| formula | system | method | remark | energy relative to 0.75 perovskite BaTiO3 + 0.25 perovskite PbTiO3 [meV per formula unit] |
|---|---|---|---|---|
| BaTiO₃ (perovskite, 8 f.u. cell, 2 Pb in place of Ba) | one SQS supercell, lattice and ions fully relaxed | DFT (LDA) | not checked against measurements | 9.2 |